Computed values

When the (01-12) surface of Sc<sub>4</sub>Zr<sub>5</sub> (R-3m, #166) is calculated with r2SCAN, the γ<sub>surf</sub> is 1.53 J m⁻².
When the (11-20) surface of K<sub>2</sub>Ba<sub>6</sub>Cd<sub>7</sub>Sn<sub>9</sub>Ge<sub>30</sub> (R3, #146) is calculated with r2SCAN+rVV10, the γ<sub>surf</sub> is 0.77 J m⁻².